First-principles data

transition-state theory on RPBE with r2SCAN+rVV10's prefactor predicts that a single Cu adatom at an A step (with a square microfacet), with Mg in every second site of its edge, of Cu(111) (remark: the same calculation in r2SCAN+rVV10 missed its lab check on barriers; the adatom is metastable, as it's lower once it enters or rearranges the surface; the added element's arrangement is assumed; only a scale, as the barrier is under 3 kT) has a rate per path of hopping on the terrace (100 °C) of 1.4e+11 s⁻¹, a rate per path of hopping on the terrace (250 °C) of 2.9e+11 s⁻¹ and a rate per path of hopping on the terrace (400 °C) of 4.5e+11 s⁻¹.

transition-state theory on RPBE with PBEsol's prefactor gives a single Ru adatom at a close-packed step on the Rh(100) surface (remark: the same calculation in r2SCAN+rVV10 missed its lab check on barriers; functionals disagree on its spin) a rate per path of hopping on the terrace (25 °C) of 4.4e-05 s⁻¹, a rate per path of hopping on the terrace (100 °C) of 0.10 s⁻¹, a rate per path of hopping on the terrace (250 °C) of 750 s⁻¹ and a rate per path of hopping on the terrace (400 °C) of 100000 s⁻¹.

transition-state theory on PBEsol with r2SCAN+rVV10's prefactor predicts that one adsorbed Ir atom at an A-type step (square microfacet) of Ir(111) with an alternating Ir–W step edge (remark: the same calculation in r2SCAN+rVV10 missed its lab check on barriers; the added element's arrangement is assumed) has a rate per path of hopping on the terrace (25 °C) of 320 s⁻¹, a rate per path of hopping on the terrace (100 °C) of 31000 s⁻¹, a rate per path of hopping on the terrace (250 °C) of 5.8e+06 s⁻¹ and a rate per path of hopping on the terrace (400 °C) of 1e+08 s⁻¹.

transition-state theory on r2SCAN+rVV10 with PBEsol's prefactor predicts that a single Ru adatom at a B step (with a triangular microfacet), with Ge in every third site of its edge, of Ru(0001) (remark: this method missed its lab check on barriers; the adatom is metastable, as it's lower once it enters or rearranges the surface; the program warned about an electronic state; functionals disagree on its spin; the slab's magnetism may be an artefact; the added element's arrangement is assumed) has a rate per path of hopping on the terrace (25 °C) of 64 s⁻¹, a rate per path of hopping on the terrace (100 °C) of 9200 s⁻¹, a rate per path of hopping on the terrace (250 °C) of 2.7e+06 s⁻¹ and a rate per path of hopping on the terrace (400 °C) of 6.1e+07 s⁻¹.